Within r²SCAN, Au2 In1 Na3 O4 (space group I222) is found to have a magnetization M of 0.00 μB per atom. Within r²SCAN, C1 Re8 W1 (space group P-6m2) is found to have a magnetization M of 0.00 μB per atom. Within r2SCAN+rVV10, LiSr2Ge3 (space group Fddd) is found to have a magnetization M of 0.00 μB per atom. Within HSE06+D3, As1 Ga1 is found to have a magnetization M of 0.00 μB per atom. Within r²SCAN, Sc4NbN5 (space group I4/m) is found to have a magnetization M of 0.00 μB per atom. Cs3KHf2O6 (space group Pmc21) was studied in r²SCAN, where its magnetization M equals 0.00 μB per atom. Within HSEsol, C2 Li2 Sc1 Y1 (space group R3m) is found to have a magnetization M of 0.00 μB per atom. alpha-Zn3(PO4)2 was studied in r²SCAN, where its magnetization M equals 0.00 μB per atom.